Simulation summary

Q: What does DFT (r2SCAN) give for Ta$_3$Nb$_4$Mo$_2$ [C2/m]?
A: The real part of the dielectric function at 633 nm is -1.9 and the imaginary permittivity ε″ at 633 nm is 21.

Q: What does DFT (r2SCAN) give for Mg3PdAu [Cmcm]?
A: The real part of the dielectric function at 633 nm is -13 and the imaginary permittivity ε″ at 633 nm is 13.